First-principles data

* O vacancy close to the Si(001)/Si$_{4}$O$_{5}$N$_{2}$ interface, 2-coordinated site (all Si) in amorphous Si$_{4}$O$_{5}$N$_{2}$, 0.6 Å away from interface 1: r²SCAN (remark: one site in one model; the same calculation in HSE06 missed its lab check) effective electron correlation energy, U_eff, of the defect in charge state +1 -0.40 eV, effective electron correlation energy, U_eff, of the defect in charge state 0 2.13 eV, effective electron correlation energy, U_eff, of the defect in charge state -1 0.30 eV
* interstitial O near the interface of amorphous Al2O3 on amorphous InGa3Zn2O8, 1.2 Å into the amorphous Al2O3 from interface 2, bonded to 1 Ga + 1 O + 1 Zn at charge +2, bonded to 2 Al + 1 Zn at charge -2: HSE (remark: one site in one model; not converged with the cell's size; its depth differs with its charge; this method missed its lab check) effective electron correlation energy, U_eff, of the defect in charge state +1 0.03 eV, effective electron correlation energy, U_eff, of the defect in charge state 0 2.03 eV
* an interstitial O2 molecule in amorphous In-Ga-Zn oxide (In:Ga:Zn = 2:1:1), at a site beside a void where it rests at charge 0 as a triplet O2 molecule, with O bonded to no metal, and O bonded to no metal: HISS (remark: a learned potential made the glass; not checked against measurements, and a related check on crystals missed; one site in one model) effective correlation energy U_eff 0.44 eV
* interstitial oxygen in amorphous InGaZnO$_{4}$ quenched at 270 K/ps, where the defect of charge 0 is a peroxide species, first O coordinated to Ga at 1.95 Å and Zn at 2.02 Å, second to Zn at 1.95 Å and In at 2.15 Å: HSE (remark: a learned potential made the glass; not checked against measurements, and a related check on crystals missed; a single hole may be bound too weakly; one site in one model) effective correlation energy U_eff -0.75 eV
* N on O's site in amorphous In-Ga-Zn oxide (In:Ga:Zn = 10:1:1), at an O site originally bonded to Ga at 1.84 Å, In at 2.04 Å, In at 2.14 Å: HSE (remark: a learned potential made the glass; not checked against measurements, and a related check on crystals missed; a single hole may be bound too weakly; one site in one model) effective correlation energy U_eff -0.16 eV
* regular Si-Si bond near the SiO$_{2}$/Si(001) interface (model 2), depth 1.9 Å in Si (interface 1), 2 O + 2 Si coordination: HISS (remark: one site in one model; the same calculation in HSE06 missed its lab check) effective electron correlation energy, U_eff, of the defect in charge state +1 -1.23 eV
* missing oxygen atom near the interface of o-Hf$_{0.5}$Zr$_{0.5}$O$_{2}$(100) on a-SiO$_{2}$, 2-coordinated site (all Si) in amorphous SiO$_{2}$, 5.7 Å away from interface 1: HSE (remark: one site in one model; includes a wider rearrangement of the stack; not converged with the cell's size; this method missed its lab check) effective electron correlation energy, U_eff, of the defect in charge state +1 -0.38 eV
* substitutional N at the O site in a-InGaZnO with In:Ga:Zn = 4:1:1, O site originally coordinated by four In atoms at 2.12, 2.15, 2.17 and 2.20 Å: DD-PBE0 (remark: a learned potential made the glass; not checked against measurements, and a related check on crystals missed; a single hole may be bound too weakly; one site in one model) effective correlation energy U_eff -0.65 eV
* Si vacancy close to the interface of a Si$_{0.5}$Ge$_{0.5}$ epilayer pseudomorphically strained to Si(001), 3.4 Å on the Si side of interface 1, site bonded to 4 Si atoms: r²SCAN (remark: one site in one model; the defect moves or rebonds away from this site; the same calculation in HSE06 missed its lab check) effective electron correlation energy, U_eff, of the defect in charge state 0 0.34 eV, effective electron correlation energy, U_eff, of the defect in charge state -1 0.14 eV
* (O$_{2}$)_i in a-InZnO (In:Zn = 2:1), at a site beside a void where it rests at charge 0 as a triplet O2 molecule, with O bonded to Zn at 2.18 Å, In at 2.62 Å, and O bonded to In at 2.59 Å: HSE06 (relaxed in HSE06) (remark: a learned potential made the glass; not checked against measurements, and a related check on crystals missed; one site in one model; includes a lasting rearrangement of the glass) effective correlation energy U_eff 0.95 eV
* nitrogen incorporated in place of oxygen in an amorphous Ga-Zn-O network (Ga-to-Zn ratio of 5 to 1), site: O, original bonds: O–Ga 1.83 Å, O–Ga 1.84 Å, O–Ga 1.92 Å: HSE06 (relaxed in HSE06) (remark: a learned potential made the glass; not checked against measurements, and a related check on crystals missed; one site in one model) effective correlation energy U_eff -0.04 eV
* an O vacancy near the interface of HfO2 on Si(001), 1.0 Å into the amorphous HfO2 from interface 2, the lower (001) face of Si against HfO2, at a site bonded to 1 Hf + 1 Si: TASK (remark: one site in one model; a lower structure may be missing; the same calculation in HSE06 missed its lab check) effective electron correlation energy, U_eff, of the defect in charge state +1 0.13 eV
* an O vacancy near the interface of HfO2/SiO2 on Si(110), 1.5 Å into the amorphous HfO2 from interface 2, the first interface of SiO2 with HfO2, at a site bonded to 3 Hf: TASK (remark: one site in one model; a lower structure may be missing; the same calculation in HSE06 missed its lab check) effective electron correlation energy, U_eff, of the defect in charge state +1 0.63 eV
* +2 charged peroxide defect (self-trapped holes) in amorphous indium gallium zinc oxide (In:Ga:Zn = 1:1:2), residing within a few Å of oxygen at the upper edge of the valence band, initially 1.93, 1.97, 1.98 and 2.04 Å from its bonded zinc atoms: HSE (remark: a learned potential made the glass; not checked against measurements, and a related check on crystals missed; a single hole may be bound too weakly; one site in one model) effective correlation energy U_eff -1.08 eV
* interstitial O in amorphous In-Ga-Zn oxide (In:Ga:Zn = 3:2:1), at a site where it rests at charge 0 as a peroxide ion, with O bonded to Ga at 1.86 Å, In at 2.18 Å, and O bonded to Ga at 2.16 Å, In at 2.17 Å: r²SCAN (remark: a learned potential made the glass; not checked against measurements, and a related check on crystals missed; a single hole may be bound too weakly; one site in one model; includes a lasting rearrangement of the glass) effective correlation energy U_eff -0.34 eV
* substitutional N at the O site in a-InGaZnO with In:Ga:Zn = 4:2:3, where the removed O had bonds to Ga (1.88 Å), Zn (2.05 and 2.06 Å) and In (2.41 Å): HSE (remark: a learned potential made the glass; not checked against measurements, and a related check on crystals missed; a single hole may be bound too weakly; one site in one model) effective correlation energy U_eff -0.64 eV
* peroxide O-O dimer (self-trapped holes, defect charge +2) in amorphous In-Zn-O (1:2 In:Zn), residing within a few Å of an O atom with states at the top of the valence band, original first shell: Zn at 1.87, 1.90 and 1.92 Å: r²SCAN (remark: a learned potential made the glass; not checked against measurements, and a related check on crystals missed; a single hole may be bound too weakly; one site in one model; the holes would rather be in the valence band) effective correlation energy U_eff 0.08 eV
* nitrogen incorporated in place of oxygen in an amorphous In-Zn-O network (In-to-Zn ratio of 1 to 5), mean over 4 sites with 4 Zn around the replaced O: HSE (remark: a learned potential made the glass; not checked against measurements, and a related check on crystals missed; a single hole may be bound too weakly) effective correlation energy U_eff -0.32 eV
* interstitial H near the interfaces of the Hf$_{0.5}$Zr$_{0.5}$O$_{2}$/SiO$_{2}$/Si(001) structure, 4.8 Å into the amorphous Hf0.5Zr0.5O2 from interface 2, the first interface of SiO2 with Hf0.5Zr0.5O2, bonded to 1 O at charge +1, bonded to 1 Hf + 2 Zr at charge -1: r²SCAN (remark: one site in one model; the H stays a proton, with its electrons on the stack's own atoms; the same calculation in HSE06 missed its lab check) effective electron correlation energy, U_eff, of the defect in charge state 0 -2.00 eV
* interstitial O in amorphous In-Ga-Zn oxide (In:Ga:Zn = 2:3:1), at a site where it rests at charge 0 as a peroxide ion, with O bonded to Ga at 1.93 Å, Ga at 1.96 Å, and O bonded to Ga at 2.00 Å, Ga at 2.07 Å: DD-PBE0 (remark: a learned potential made the glass; not checked against measurements, and a related check on crystals missed; a single hole may be bound too weakly; one site in one model; includes a lasting rearrangement of the glass) effective correlation energy U_eff -1.11 eV
* O at an interstitial site in amorphous In-Ga oxide (In:Ga = 1:2 at. ratio), at a site where it rests at charge 0 as a peroxide ion, with O bonded to Ga at 1.82 Å, and O bonded to Ga at 1.81 Å, Ga at 2.22 Å: HSE06 (relaxed in HSE06) (remark: a learned potential made the glass; not checked against measurements, and a related check on crystals missed; one site in one model; includes a lasting rearrangement of the glass; a lower form of another sort isn't counted) effective correlation energy U_eff -1.44 eV
* O vacancy in the near-interface region of SiO$_{2}$ on polar-face 4H-SiC, a-SiO$_{2}$/4H-SiC(000-1) C-face, interface 2, 5.3 Å into the a-SiO$_{2}$, site bonded to 2 Si: HSE (remark: one site in one model; this method missed its lab check) effective electron correlation energy, U_eff, of the defect in charge state +1 -1.29 eV
* interstitial O$_{2}$ in a-InGaZnO with In:Ga:Zn = 5:1:3, at a site beside a void where it rests at charge 0 as a triplet O2 molecule, with O bonded to Zn at 2.40 Å, In at 2.62 Å, and O bonded to no metal: r²SCAN (remark: a learned potential made the glass; not checked against measurements, and a related check on crystals missed; one site in one model; in a larger cell the conduction band may take its electrons) effective correlation energy U_eff 0.11 eV
* O at an interstitial site in amorphous Ga-Zn oxide (Ga:Zn = 1:2 at. ratio), at a site where it rests at charge 0 as a peroxide ion, with O bonded to Zn at 1.97 Å, Zn at 2.04 Å, Zn at 2.20 Å, and O bonded to Zn at 2.01 Å, Ga at 2.20 Å, Zn at 2.50 Å: HISS (remark: a learned potential made the glass; not checked against measurements, and a related check on crystals missed; a single hole may be bound too weakly; one site in one model; includes a lasting rearrangement of the glass) effective correlation energy U_eff -0.34 eV